DFT results

formula	system	functional	remark	result
a-HfO$_2$ with a surface OH coverage of 6.7 per nm²	tris(cyclopentadienyl)lanthanum adsorbed on a full inhibitor layer of aniline (bound by aniline + OH* → C6H6N* + H2O; 4.2 per nm²), 1.19 nm² surface unit cell	optB88-vdW//r²SCAN+rVV10	not checked against measurements; one patch of a glass that a learned potential made	adsorption energy for molecular (undissociated) adsorption, negative if favorable -1.13 eV
bare (110) face of tungsten	reaction HfCpCl3 → C5H4Cl3Hf* + H* (by C-H scission; HfCpCl3 = trichloro(cyclopentadienyl)hafnium) at a full inhibitor layer of aniline (bound by aniline → C6H6N* + ½ H2; 2.7 per nm²), 1.48 nm² surface unit cell	rev-vdW-DF2//r²SCAN+rVV10	not checked against measurements	transition-state energy relative to the separated reactants 0.78 eV; activation barrier relative to the adsorbed state 1.44 eV; ΔE$_{TS}$ = E$_{TS}$(with inhibitor) − E$_{TS}$(without inhibitor), best site on each surface 3.23 eV; reaction energy from the separated reactants to the adsorbed products 0.06 eV
SiOCH model surface of methylated a-SiO$_2$ (2.8 Si-CH$_3$/nm², 1.4 OH/nm²)	bis(N,N'-diisopropylacetamidinato)cobalt adsorbed on a full inhibitor layer of (dimethylamino)trimethylsilane (bound by SiMe3(NMe2) + H* → SiC3H9* + C2H7N; 0.7 per nm²), 1.45 nm² surface unit cell	optB88-vdW//r²SCAN+rVV10	not checked against measurements; one patch of a glass that a learned potential made; the slab may have a lower form	adsorption energy for molecular (undissociated) adsorption, negative if favorable -1.22 eV
bare (0001) face of ruthenium	H2O adsorbed on a full inhibitor layer of chlorotrimethylsilane (bound by SiMe3Cl → SiC3H8Cl* + ½ H2; 2.5 per nm²), 1.57 nm² surface unit cell	transition-state theory on r²SCAN+rVV10	this method missed its lab check on layers' densities and losses; includes a rearrangement of the surface; some of the layer's molecules broke further as it was packed	activation energy for molecular desorption from the Arrhenius equation at 250 °C 0.49 eV; log10 of the pre-exponential factor for molecular desorption in s⁻¹ at 250 °C 16.3; lg(k$_{des}$/s⁻¹), molecular desorption, T = 150 °C 10.4; lg(k$_{des}$/s⁻¹), molecular desorption, T = 250 °C 11.5; lg(k$_{des}$/s⁻¹), molecular desorption, T = 350 °C 12.3; lg(k$_{des}$/s⁻¹), molecular desorption, T = 450 °C 12.8